First-principles data

1. Ti2Rh6B in Fm-3m, no. 225: HSE D(E) averaged from about 0.2 eV below to about 0.2 eV above EF 0.433 states/eV per atom
2. Na3Sr3Zn3BiAs2 in Imm2, no. 44: HSE (remark: doubtful: it includes the strain energy of another functional's geometry) formation energy referenced to the F-43m phases of NaSrZnBi and NaSrZnAs -5.340 meV/atom